compound	case	theory	remark	Zn 1s XPS binding energy shift (initial-state approximation) referenced to the mean of all Zn sites in the defect-free film [eV]	Zn 1s binding energy shift in the initial-state approximation, relative to the same atom without the defect [eV]
amorphous InGaZnO4 of low density (5.24 g/cm³)	Zn atom (bonded to 5 O; 2.83 Å from the defect) at interstitial H (charge +1; as a hydroxyl; nearest metals In at 2.6 Å, Zn at 2.6 Å, Ga at 2.7 Å, In at 2.8 Å and Zn at 2.8 Å)	DFT (r2SCAN)	not checked against measurements; a learned potential made the glass; without the cell's charged background, about 0.2 eV higher per unit of positive charge; with the core hole its sign may differ	-0.11	0.34